With binary-encounter-Bethe (BEB) theory on G0W0 levels//ωB97X-D3(BJ), we obtain for gaseous CH2FCHF2 (name: 1,1,2-trifluoroethane) (remark: not checked against measurements) a total ionization cross section at an incident electron energy of 200 eV of 7.06 Å², a total ionization cross section at an incident electron energy of 500 eV of 4.59 Å² and a total ionization cross section at an incident electron energy of 1000 eV of 2.90 Å². With binary-encounter-Bethe (BEB) theory on G0W0 levels//ωB97X-D3(BJ), we obtain for gaseous GeCl3(OH) (name: trichloro(hydroxy)germane) (remark: not checked against measurements) a total ionization cross section at an incident electron energy of 200 eV of 10.9 Å², a total ionization cross section at an incident electron energy of 500 eV of 6.35 Å² and a total ionization cross section at an incident electron energy of 1000 eV of 3.83 Å². With binary-encounter-Bethe (BEB) theory on G0W0 levels//ωB97X-D3(BJ), we obtain for gaseous SiF2(OH)2 (name: difluorodihydroxysilane) (remark: not checked against measurements) a total ionization cross section at an incident electron energy of 200 eV of 7.35 Å², a total ionization cross section at an incident electron energy of 500 eV of 4.74 Å² and a total ionization cross section at an incident electron energy of 1000 eV of 2.98 Å². Calculations on gaseous TaF5(PH3) (name: pentafluoro(phosphine)tantalum) with binary-encounter-Bethe (BEB) theory on G0W0 levels//ωB97X-D3(BJ) (remark: not checked against measurements) yield a total ionization cross section at an incident electron energy of 200 eV of 12.2 Å², a total ionization cross section at an incident electron energy of 500 eV of 7.87 Å² and a total ionization cross section at an incident electron energy of 1000 eV of 4.96 Å². With binary-encounter-Bethe (BEB) theory on G0W0 levels//ωB97X-D3(BJ), we obtain for gaseous CF3NF2 (name: pentafluoromethylamine) (remark: not checked against measurements) a total ionization cross section at an incident electron energy of 200 eV of 8.11 Å², a total ionization cross section at an incident electron energy of 500 eV of 5.47 Å² and a total ionization cross section at an incident electron energy of 1000 eV of 3.51 Å².